Crystal, System, Functional, Remark, Result
"slab model of the orthorhombic Pca21 HfO2 (101) surface (free-standing, 8 cation layers)", "polar axis c, with 5 H2O taken up on each face per 36 Å² cell", r2SCAN+rVV10, not checked against measurements; includes the effect of the field from its faces' net charge, "surface excess energy per unit area relative to the parent crystal and gaseous H2O at 0 K, averaged over both sides -0.638 J/m2; ΔE vs. bulk m-phase (P21/c) and free H2O at 0 K -136.4 meV per cation"
"freestanding (0001)-oriented film of wurtzite GaN (P63mc, 6 cation layers thick)", "2×2 cell, with 1 × (OH⁻ added on the positive face and H⁺ added on the negative face) per 35 Å² cell", r2SCAN+rVV10, "not checked against measurements; unsure, as the film's gap is nearly or fully closed in r2SCAN+rVV10; without spin, though a triplet is lower in r2SCAN+rVV10; includes the effect of the field from its faces' net charge; it may have no barrier to the lower form; only metastable", "surface excess energy per unit area relative to the parent crystal and gaseous H2O at 0 K, averaged over both sides 2.346 J/m2; ΔE vs. bulk WZ (P63mc) + free H2O at 0 K 428.7 meV per cation; ΔE per surface charge pair added by H2O uptake, vs. the bare slab (negative if favorable) -5.088 eV; relative energy (vs. this slab's lowest-energy structure found) 66 meV per cation"